First-principles data

formula, symmetry, theory, result
NaZnHP2O7, P-1, r2SCAN, average phonon frequency of the Na atoms 159 1/cm; average phonon frequency of the Zn atoms 164 1/cm; average phonon frequency of the H atoms 1472 1/cm; average phonon frequency of the P atoms 639 1/cm; average phonon frequency of the O atoms 520 1/cm
In2F3, "C2/m, no. 12", r2SCAN, average phonon frequency of the In atoms 111 1/cm; average phonon frequency of the F atoms 230 1/cm
sillenite-type Bi12SiO20, -, r2SCAN, average phonon frequency of the Bi atoms 105 1/cm; average phonon frequency of the Si atoms 545 1/cm; average phonon frequency of the O atoms 378 1/cm
TaSn2, "Fddd, no. 70", r2SCAN, average phonon frequency of the Ta atoms 134 1/cm; average phonon frequency of the Sn atoms 110 1/cm